DFT results

## trigonal TaW$_3$CN$_3$ (No. 156)
SevenNet-0 (machine-learned potential) results
enthalpy of formation: -0.14 eV per atom

## cubic Co$_2$MnIn (No. 225)
PET-OMat-S (machine-learned potential) results
enthalpy of formation: 0.04 eV per atom